First-principles data

Crystal	Space group	System	Functional	Result
β-tungsten monoboride(111) slab	-	-	learned potential, on a structure that it relaxed and DFT didn't	adsorption energy of O by a learned potential, on a structure that it relaxed and DFT didn't -0.693 eV
La₃V₂N₆ (lanthanum vanadium nitride)	I4/mmm, no. 139	(001) surface, slab: large	learned potential, on a structure that it relaxed and DFT didn't	adsorption energy of O by a learned potential, on a structure that it relaxed and DFT didn't 0.223 eV
Y-Pd-Sn compound YPd₅Sn	P4/mmm, no. 123	(001) surface, slab: large	learned potential, on a structure that it relaxed and DFT didn't	adsorption energy of O by a learned potential, on a structure that it relaxed and DFT didn't 1.46 eV; adsorption energy of OH by a learned potential, on a structure that it relaxed and DFT didn't 0.09 eV; adsorption energy of O less that of OH by a learned potential, on a structure that it relaxed and DFT didn't 1.37 eV
PdSiSe₃(100) slab	C2/m, no. 12	slab: large	learned potential, on a structure that it relaxed and DFT didn't	adsorption energy of O by a learned potential, on a structure that it relaxed and DFT didn't 0.59 eV; adsorption energy of CO by a learned potential, on a structure that it relaxed and DFT didn't -0.16 eV; adsorption energy of O less that of CO by a learned potential, on a structure that it relaxed and DFT didn't 0.74 eV